Ga2MgTe4 (I-4), calcium replacing magnesium (Ca_Mg), substituted fraction x = 1/5 | TM (remark: doubtful: it includes the strain energy of another functional's geometry) | substitutional energy: -0.75 eV
Y2AgZn4Al3 (C222), Co substituting for Zn (site 2 of 3), 1 in 12 | GGA-PBEsol (remark: doubtful) | substitutional energy: 0.14 eV
CuCsBr3 (C2221), silver replacing copper (Ag_Cu), substituted fraction x = 1/8 | r²SCAN | substitutional energy: 0.07 eV
NbTe2, Fe substituting for Nb in a sheet, 1 in 12 | GGA-PBEsol | substitutional energy: 0.72 eV